| formula | space group | functional | remark | formation energy [eV per atom] |
|---|---|---|---|---|
| MgBe2P2 | P-3m1 | SevenNet-l3i5 (machine-learned potential) | - | -0.50 |
| Y3FeAl3Sn2 | P-62m | mBEEF | doubtful: it includes the strain energy of another functional's geometry | -0.59 |
| Ti4AlSb | C2/m | r2SCAN+SOC | - | -0.39 |
| CsPbTlBr6 | P312 | SevenNet-0 (machine-learned potential) | - | -1.09 |
| BaZn2 | Imma | hybrid DFT (HSE06) | doubtful: it includes the strain energy of another functional's geometry | -0.15 |
| NiCu6 | C2/m | DFT-PBEsol | - | 0.00 |
| Ta3NbCr8 | P-4m2 | DFT-PBEsol | - | -0.10 |
| FrCsKNbO4 | I-4 | DFT-PBEsol | - | -2.18 |